Task: estimate the HSE06 result for MgBa5 (P-62m, hexagonal).
Answer: computed bandgap energy 0.00 eV

Task: estimate the TASK result for Cd3Mg2S3Te2 (R3m, rhombohedral).
Answer: computed bandgap energy 1.57 eV

Task: estimate the TM result for SnCs2Cl4Br2 (I4/mmm, tetragonal).
Answer: computed bandgap energy 2.17 eV

Q: What does HSEsol give for Zn3SiAl (P63mc)?
A: The computed bandgap energy is 0.00 eV.

Q: What does LDA give for AlBP2 (P3m1) (at 10 GPa)?
A: The computed bandgap energy is 0.21 eV.

Q: What does optB86b-vdW give for GaAu2CaGe (I4mm, tetragonal)?
A: The computed bandgap energy is 0.00 eV.

Q: What does AM05 give for Al3MgBa (I-4m2, tetragonal) (at the lattice parameters of BaMgGa3)?
A: The computed bandgap energy is 0.00 eV.

Q: What does r²SCAN+D3(BJ) give for GaBNAs (P-6m2, hexagonal) (at a pressure of 1.5 GPa) (remark: doubtful: two programs disagree under rev-vdW-DF2)?
A: The computed bandgap energy is 0.10 eV.

Q: What does PBE0 give for Cd4S2SeTe (I-42m, tetragonal)?
A: The computed bandgap energy is 2.16 eV.

Task: estimate the PBEsol+D3(BJ) result for BaMgO2 (P4/nmm) (at 8 GPa).
Answer: computed bandgap energy 2.77 eV

Task: estimate the HSE12 result for HP3-silicon(IV) sulfide.
Answer: computed bandgap energy 4.54 eV

Task: estimate the sX-LDA result for half-Heusler titanium cobalt antimonide (under uniaxial strain of -3% in the [110] direction).
Answer: computed bandgap energy 0.42 eV

Task: estimate the LDA result for Al2TeSe4 (I4/m, tetragonal) (-1% (001) biaxial strain).
Answer: computed bandgap energy 1.43 eV

Q: What does HSE06 give for InVTiC (P6_3mc, hexagonal)?
A: The computed bandgap energy is 0.00 eV.

Q: What does HSE06 give for Cu6AlIr (P4/mmm, tetragonal)?
A: The computed bandgap energy is 0.00 eV.

Task: estimate the HSE06 result for SnSTe (C2/m, monoclinic) (-1.6% (100) biaxial strain).
Answer: computed bandgap energy 0.00 eV

Q: What does HSE06 give for BiBa2Sb2 (Immm, orthorhombic)?
A: The computed bandgap energy is 0.00 eV.

Task: estimate the PBEsol+D3(BJ) result for Al2PSb (R3m) (-4.5% biaxial strain in the (10-10) plane, other dimensions held).
Answer: computed bandgap energy 0.00 eV

Q: What does PBEsol give for Be2SeTe (I-42d, tetragonal) (+2.25% (100) biaxial strain, out-of-plane dimension fixed)?
A: The computed bandgap energy is 2.04 eV.

Task: estimate the HSE06 result for Cu2BaGeS3Se (P1, triclinic) (-1% (100) biaxial strain).
Answer: computed bandgap energy 1.81 eV

Q: What does PBEsol+SOC give for ilmenite NiTiO3 (R-3) (remark: not the ground state)?
A: The computed bandgap energy is 0.81 eV.

Task: estimate the HSE06 result for Re3SnGe2 (P6/mmm).
Answer: computed bandgap energy 0.00 eV

Q: What does DD-RSH-CAM give for wurtzite aluminium nitride?
A: The computed bandgap energy is 6.39 eV.
Experimentally, it has a band gap of 6.2 eV (wurtzite, 298 K).

Task: estimate the PBEsol+DMFT result for PbAl4Co5 (P4/mmm, tetragonal).
Answer: computed bandgap energy 0.00 eV